Simulation summary

| compound | space group | case | theory | remark | result |
|---|---|---|---|---|---|
| InGa2P3 | Imm2 | (010) surface plane, 5.9 Å slab | optB88-vdW | doubtful: it includes the strain energy of another functional's geometry | surface energy γ 0.92 J m-2 |
| NaScPd2 | P4/mmm | (110) surface plane, 9.1 Å slab | PBE | doubtful | DOS near EF (about ±0.2 eV) 0.419 states/eV per atom |